Calculated properties

LiNaCl₂ (space group Amm2) by HSE06 (remark: doubtful: the cell and its end members may not have kept one structure) => alloy formation enthalpy from the P63/mmc parent compounds LiCl and NaCl 44.93 meV atom⁻¹
Na3LiCl4 (space group Imm2) by AM05 (remark: doubtful: it includes the strain energy of another functional's geometry) => alloy formation enthalpy from the P63/mmc parent compounds LiCl and NaCl 17.58 meV atom⁻¹